First-principles data

Within rSCAN, monoclinic SnGeBi2Se5 (space group Cm) (remark: doubtful) is found to have a hole eff. mass (directional harmonic avg.) of 0.371 m0.